Simulation summary

Calculations on gaseous Ru(allyl) (name: (allyl)ruthenium) with PBE0-D3(BJ)//ωB97X-D3(BJ) (remark: not checked against measurements) yield a VIE of 6.57 eV and an adiabatic ionization potential of 6.49 eV.

Calculations on gaseous NiF (name: nickel monofluoride) with PBE0-D3(BJ)//ωB97X-D3(BJ) (remark: not checked against measurements) yield a VIE of 9.24 eV and an adiabatic ionization potential of 9.10 eV.

Calculations on gaseous Cu(nacnac)(NH3) (name: ammine(N,N'-dimethyl-2,4-pentanediiminato)copper) with ωB97M-V//ωB97X-D3(BJ) (remark: not checked against measurements) yield a VIE of 6.08 eV and an adiabatic ionization potential of 5.96 eV.

With B2GP-PLYP-D3(BJ)//ωB97X-D3(BJ), we obtain for gaseous VS2 (name: vanadium disulfide) (remark: not checked against measurements; the double hybrid and the other functionals disagree; spin-contaminated) a VIE of 9.46 eV.

With r2SCAN-D4//ωB97X-D3(BJ), we obtain for gaseous PtI2 (name: platinum diiodide) (remark: not checked against measurements; includes a large, rough spin-orbit shift) a VIE of 9.12 eV.

Calculations on gaseous Me-amd (name: the neutral radical of the N,N'-dimethylacetamidinato ligand) with PBE0-D3(BJ)//ωB97X-D3(BJ) (remark: not checked against measurements) yield a VIE of 9.03 eV, an adiabatic ionization potential with rearrangement of the cation of 8.20 eV, a vertical first electron affinity of 1.38 eV and an anion VDE of 1.70 eV.

With PBE0-D3(BJ)//ωB97X-D3(BJ), we obtain for gaseous GeH3(SMe) (name: (methanethiolato)germane) (remark: not checked against measurements) a VIE of 8.86 eV and an adiabatic ionization potential of 8.60 eV.

With r2SCAN-D4//ωB97X-D3(BJ), we obtain for gaseous AlMe2(CF3) (name: dimethyl(trifluoromethyl)aluminium) (remark: this method's mean absolute error is over its lab check's limit) a VIE of 10.02 eV.

Calculations on gaseous Ta(NtBu)Br (name: bromo(tert-butylimido)tantalum) with ωB97M-V//ωB97X-D3(BJ) (remark: not checked against measurements; a ground state's spin is unsure; spin-contaminated) yield a VIE of 7.15 eV, an adiabatic ionization potential of 6.93 eV, a vertical first electron affinity of 1.41 eV and an adiabatic electron affinity EA_ad of 1.83 eV.

Calculations on gaseous SnF2Cl2 (name: dichlorodifluorotin) with ωB97M-V//ωB97X-D3(BJ) (remark: not checked against measurements) yield a VIE of 12.74 eV, an adiabatic ionization potential of 11.97 eV, a vertical first electron affinity of 1.27 eV, an adiabatic electron affinity EA_ad of 2.55 eV and an anion VDE of 3.88 eV.

With ωB97M-V//ωB97X-D3(BJ), we obtain for gaseous ZnEt2 (name: diethylzinc (DEZ)) a VIE of 8.70 eV.

Calculations on gaseous Hf(CF3)Cl3 (name: trichloro(trifluoromethyl)hafnium) with PBE0-D3(BJ)//ωB97X-D3(BJ) (remark: not checked against measurements) yield a VIE of 11.14 eV, an adiabatic ionization potential with rearrangement of the cation of 9.82 eV, a vertical first electron affinity of 1.09 eV, an adiabatic electron affinity EA_ad of 1.52 eV and an anion VDE of 2.47 eV.

Calculations on gaseous BH(OH)2 (name: dihydroxyborane) with PBE0-D3(BJ)//ωB97X-D3(BJ) (remark: not checked against measurements) yield a VIE of 12.08 eV and an adiabatic ionization potential of 10.94 eV.

With r2SCAN-D4//ωB97X-D3(BJ), we obtain for gaseous TaF (name: tantalum monofluoride) (remark: not checked against measurements; includes a large, rough spin-orbit shift) a VIE of 7.38 eV, an adiabatic ionization potential of 7.33 eV, a vertical first electron affinity of 0.74 eV, an adiabatic electron affinity EA_ad of 0.79 eV and an anion VDE of 0.89 eV.

Calculations on gaseous Zr(NH2)3(NMe2) (name: triamido(dimethylamido)zirconium) with r2SCAN-D4//ωB97X-D3(BJ) (remark: not checked against measurements) yield a VIE of 7.58 eV and an adiabatic ionization potential of 6.83 eV.

With PBE0-D3(BJ)//ωB97X-D3(BJ), we obtain for gaseous SiPhCl2 (name: dichloro(phenyl)silicon) (remark: not checked against measurements) a VIE of 7.93 eV, an adiabatic ionization potential of 6.84 eV, a vertical first electron affinity of 1.45 eV, an adiabatic electron affinity EA_ad of 2.21 eV and an anion VDE of 3.05 eV.

Calculations on gaseous AlMe2Et (name: ethyldimethylaluminium) with B2GP-PLYP-D3(BJ)//ωB97X-D3(BJ) yield a VIE of 9.22 eV and an adiabatic ionization potential of 8.30 eV.

Calculations on gaseous GeCl2(thf) (name: dichloro(tetrahydrofuran)germanium) with r2SCAN-D4//ωB97X-D3(BJ) (remark: not checked against measurements) yield a VIE of 8.97 eV, an adiabatic ionization potential of 8.26 eV, an EA (adiabatic, anion made up of loosely associated fragments) of 1.04 eV and a vertical electron detachment energy of the weakly bound anionic fragment complex of 1.97 eV.

Calculations on gaseous HfH4 (name: hafnium tetrahydride) with B2GP-PLYP-D3(BJ)//ωB97X-D3(BJ) (remark: not checked against measurements) yield a VIE of 11.01 eV, an adiabatic ionization potential with rearrangement of the cation of 8.86 eV, a vertical first electron affinity of 0.17 eV, an adiabatic electron affinity EA_ad of 0.39 eV and an anion VDE of 0.78 eV.

With PBE0-D3(BJ)//ωB97X-D3(BJ), we obtain for gaseous IrCp(NMe3) (name: (cyclopentadienyl)(trimethylamine)iridium) (remark: not checked against measurements; an electronic state is unsure) a VIE of 5.55 eV.

Calculations on gaseous GeH2(OH)2 (name: dihydroxygermane) with ωB97M-V//ωB97X-D3(BJ) (remark: not checked against measurements) yield a VIE of 11.36 eV and an adiabatic ionization potential of 10.57 eV.

Calculations on gaseous V(vinyl)Cl3 (name: trichloro(vinyl)vanadium) with PBE0-D3(BJ)//ωB97X-D3(BJ) (remark: not checked against measurements) yield a VIE of 8.86 eV, an adiabatic ionization potential with rearrangement of the cation of 8.44 eV, a vertical first electron affinity of 2.93 eV, an adiabatic electron affinity EA_ad of 3.37 eV and an anion VDE of 3.79 eV.

With B2GP-PLYP-D3(BJ)//ωB97X-D3(BJ), we obtain for gaseous MoCp(allyl)(CO)2 (name: (allyl)dicarbonyl(cyclopentadienyl)molybdenum) (remark: not checked against measurements) a VIE of 7.23 eV, an adiabatic ionization potential of 6.94 eV, an AEA (anion rearranges) of 0.20 eV and a VDE of the rearranged anion of 2.59 eV.

With CCSD(T)//ωB97X-D3(BJ), we obtain for gaseous CF3CH2CF3 (name: 1,1,1,3,3,3-hexafluoropropane) a VIE of 14.19 eV and an adiabatic ionization potential of 12.83 eV.